DFT (LDA) gives Ga3InP3Sb in R3m, rhombohedral a mh* (harmonic average over directions) of 0.341 m_e, a Hill-averaged shear modulus GH of 40.74 GPa, a polycrystalline Young's modulus (Hill) of 103.2 GPa, a highest Γ-point phonon frequency of the simulation cell of 336.7 cm⁻¹, an energy of mixing ΔE_mix (reference states: In4SbP3 and Ga4SbP3, both in space group P-43m) of 17.86 meV atom⁻¹ and an isotropic Poisson ratio (VRH) of 0.266.
DFT (LDA) gives NbO4Sc in Pc, monoclinic (remark: doubtful) a mh* (harmonic average over directions) of 4.275 m_e.
DFT-r2SCAN gives Al2GaInSb4 in P-42m, tetragonal a mh* (harmonic average over directions) of 0.134 m_e and an energy of mixing ΔE_mix (reference states: Al3InSb4 and InGa3Sb4, both in space group P-43m) of 1.956 meV atom⁻¹.
PBE+D3(BJ) predicts that GaIn5Se3Te3 in Cm, monoclinic (remark: doubtful: the gap is so narrow that the bands may be inverted) has a mh* (harmonic average over directions) of 0.082 m_e.
DFT-PBE gives Al5As2InP4 in P1, triclinic a mh* (harmonic average over directions) of 0.293 m_e.
DFT-PBE gives HfNiO3 in R-3, rhombohedral (remark: doubtful) a mh* (harmonic average over directions) of 5.724 m_e.
DFT-PBE gives O4SbY in P2/c, monoclinic (remark: doubtful) a mh* (harmonic average over directions) of 2.977 m_e.
r2SCAN+D3(BJ) gives a sheet of SbPO4 in P21/m (2 layers) a mh* (harmonic average over directions) of 1.588 m_e.